With r2SCAN with HSE06 band edges, we obtain for a zinc substitutional (Zn_Ge) in diamond-cubic germanium (best-case growth conditions for incorporation, μ_Zn = 0 eV and μ_Ge = 0 eV with the elemental standard states as zero) (remark: an unsure finite-size correction; not checked against measurements) a formation energy E_f of the defect with charge -1 for a Fermi level at the top of the valence band of 1.19 eV, a formation energy E_f of the defect with charge -2 for a Fermi level at the top of the valence band of 1.45 eV and a defect formation enthalpy with the Fermi energy at midgap of 0.69 eV.

With r2SCAN with HSE06 band edges, we obtain for Zr on Si's site in Si2ON2 (Cmc21) (in the growth that favours it most, with chemical potentials relative to the elements of -1.95 eV for Zr and -0.03 eV for Si) (remark: not converged with the cell's size; not checked against measurements) a formation energy E_f of the defect with charge 0 for a Fermi level at the top of the valence band of 2.48 eV, a formation energy E_f of the defect with charge -1 for a Fermi level at the top of the valence band of 8.08 eV, a formation energy E_f of the defect with charge -2 for a Fermi level at the top of the valence band of 13.43 eV and a defect formation enthalpy with the Fermi energy at midgap of 2.48 eV.

With r2SCAN with HSE06 band edges, we obtain for a substitutional gallium impurity at the niobium site (Ga_Nb) in ferroelectric lithium niobate (best-case growth conditions for incorporation, μ_Ga = -3.7 eV and μ_Nb = -7.72 eV with the elemental standard states as zero) (remark: not checked against measurements) a formation energy E_f of the defect with charge -2 for a Fermi level at the top of the valence band of 6.68 eV and a defect formation enthalpy with the Fermi energy at midgap of 1.65 eV.

With r2SCAN with HSE06 band edges + a hydrogenic model with r2SCAN's band mass, we obtain for Si on O's site in anatase TiO2 (I41/amd) (in the growth that favours it most, with chemical potentials relative to the elements of -1.08 eV for Si and -3.99 eV for O) (remark: not checked against measurements) a formation energy E_f of the defect with charge +3 for a Fermi level at the top of the valence band of -8.54 eV, a formation energy E_f of the defect with charge +2 for a Fermi level at the top of the valence band of -4.95 eV, a formation energy E_f of the defect with charge +1 for a Fermi level at the top of the valence band of -1.33 eV and a formation energy E_f of the defect with charge 0 for a Fermi level at the top of the valence band of 2.29 eV.

With r2SCAN with HSE06 band edges, we obtain for a substitutional manganese impurity at the hafnium site (Mn_Hf) in polar orthorhombic hafnium oxide (#29) (best-case growth conditions for incorporation, μ_Mn = -2.88 eV and μ_Hf = -8.03 eV with the elemental standard states as zero) (remark: not checked against measurements) a formation energy E_f of the defect with charge +1 for a Fermi level at the top of the valence band of 0.72 eV, a formation energy E_f of the defect with charge 0 for a Fermi level at the top of the valence band of 1.53 eV, a formation energy E_f of the defect with charge -1 for a Fermi level at the top of the valence band of 3.76 eV, a formation energy E_f of the defect with charge -2 for a Fermi level at the top of the valence band of 6.75 eV, a formation energy E_f of the defect with charge -3 for a Fermi level at the top of the valence band of 12.85 eV and a defect formation enthalpy with the Fermi energy at midgap of 0.67 eV.

Calculations on a substitutional arsenic impurity at the oxygen site (As_O) in tetragonal lead titanate (#99) (substitutional 1b site bonded to 1 Ti, mean bond length at the site 1.76 Å, chemical-potential limit that minimises the formation energy, μ_As − μ_As(elemental) = -0.01 eV, μ_O − μ_O(elemental) = -2.51 eV) with r2SCAN with HSE06 band edges (remark: an unsure finite-size correction; not checked against measurements) yield a formation energy E_f of the defect with charge +5 for a Fermi level at the top of the valence band of -2.83 eV.

With r2SCAN+rVV10 with HSE06 band edges, we obtain for a substitutional copper impurity at the antimony site (Cu_Sb) in tellurantimony (antimony telluride) (best-case growth conditions for incorporation, μ_Cu = -0.14 eV and μ_Sb = -0.33 eV with the elemental standard states as zero) (remark: an unsure finite-size correction; not checked against measurements) a formation energy E_f of the defect with charge -2 for a Fermi level at the top of the valence band of 0.32 eV and a defect formation enthalpy with the Fermi energy at midgap of -0.11 eV.

Calculations on aluminum in an interstitial position (Al_i) in tellurium-I (at the chemical-potential limit giving the lowest formation energy, Δμ(Al) = -1.34 eV (elemental reference)) with r2SCAN+rVV10 with HSE06 band edges (remark: an unsure finite-size correction; a lower state may be missing; the defect may not keep this charge in a larger cell; not checked against measurements) yield a formation energy E_f of the defect with charge -2 for a Fermi level at the top of the valence band of 3.65 eV.

Calculations on a substitutional gallium impurity at the yttrium site (Ga_Y) in C-type yttrium oxide (Wyckoff 8a site with 6 O neighbours, mean distance 2.28 Å, under the most favourable growth conditions, Δμ_Ga = -3.83 eV and Δμ_Y = -8.04 eV relative to the elemental phases) with r2SCAN with HSE06 band edges + a polaron self-interaction correction (remark: not checked against measurements) yield a formation energy E_f of the defect with charge +1 for a Fermi level at the top of the valence band of 0.59 eV.

With HSE06 hybrid DFT, we obtain for interstitial Pd in wurtzite AlN (P63mc) (with the pure elements as reservoirs) (remark: a lower state may be missing; a hybrid suits this metal reservoir poorly; not checked against measurements) a formation energy E_f of the defect with charge -2 for a Fermi level at the top of the valence band of 17.41 eV.

With r2SCAN+rVV10 with HSE06 band edges, we obtain for a substitutional iridium impurity at the tungsten site (Ir_W) in 2H-tungsten disulfide (best-case growth conditions for incorporation, μ_Ir = -0.39 eV and μ_W = -1.54 eV with the elemental standard states as zero) (remark: not checked against measurements) a formation energy E_f of the defect with charge +1 for a Fermi level at the top of the valence band of 2.71 eV, a formation energy E_f of the defect with charge 0 for a Fermi level at the top of the valence band of 3.08 eV, a formation energy E_f of the defect with charge -1 for a Fermi level at the top of the valence band of 3.90 eV and a defect formation enthalpy with the Fermi energy at midgap of 3.08 eV.

With r2SCAN with HSE06 band edges, we obtain for chromium in an interstitial position (Cr_i) in indium gallium zinc oxide (ZnInGaO4) (#160) (at the chemical-potential limit giving the lowest formation energy, Δμ(Cr) = -1.77 eV (elemental reference)) (remark: a lower state may be missing; the defect may not keep this charge in a larger cell; an unsure finite-size correction; not checked against measurements) a formation energy E_f of the defect with charge +6 for a Fermi level at the top of the valence band of -5.16 eV.

Calculations on a substitutional hafnium impurity at the silicon site (Hf_Si) in 4H-silicon carbide (Wyckoff 2a site with 4 C neighbours, mean distance 1.88 Å, under the most favourable growth conditions, Δμ_Hf = -1.65 eV and Δμ_Si = -0.07 eV relative to the elemental phases) with r2SCAN with HSE06 band edges (remark: not checked against measurements) yield a formation energy E_f of the defect with charge 0 for a Fermi level at the top of the valence band of 3.12 eV and a defect formation enthalpy with the Fermi energy at midgap of 3.12 eV.

With r2SCAN with HSE06 band edges, we obtain for tantalum in an interstitial position (Ta_i) in baddeleyite (zirconia) (at the chemical-potential limit giving the lowest formation energy, Δμ(Ta) = 0 eV (elemental reference)) (remark: a lower state may be missing; an unsure finite-size correction; not checked against measurements) a formation energy E_f of the defect with charge +5 for a Fermi level at the top of the valence band of -11.49 eV, a formation energy E_f of the defect with charge +4 for a Fermi level at the top of the valence band of -9.22 eV and a defect formation enthalpy with the Fermi energy at midgap of 1.19 eV.

With r2SCAN+rVV10 with HSE06 band edges + a hydrogenic model with r2SCAN's band mass, we obtain for As on Te's site in α-GeTe (R3m) (in the growth that favours it most, with chemical potentials relative to the elements of -0.07 eV for As and -0.04 eV for Te) (remark: not checked against measurements) a formation energy E_f of the defect with charge 0 for a Fermi level at the top of the valence band of 0.57 eV.

Calculations on aluminum in an interstitial position (Al_i) in rocksalt magnesium oxide (at the chemical-potential limit giving the lowest formation energy, Δμ(Al) = 0 eV (elemental reference)) with r2SCAN with HSE06 band edges (remark: a lower state may be missing; an unsure finite-size correction; not checked against measurements) yield a formation energy E_f of the defect with charge +3 for a Fermi level at the top of the valence band of -4.03 eV and a defect formation enthalpy with the Fermi energy at midgap of 5.77 eV.